Simulation summary

Q: What does HSEsol give for Lu on Hf's site next to Nb on Hf's site in monoclinic HfO2 (P21/c) (in its lowest form at each charge) (remark: the supercell may bias an open shell's anisotropy; not checked against measurements)?
A: The slope of the formation energy with tensile biaxial strain in the (001) plane (charge -1, Fermi level at the valence band top) is -80 meV/% and the slope of the formation energy with tensile strain under uniaxial stress along [100] (charge -1, Fermi level at the valence band top) is -71 meV/%.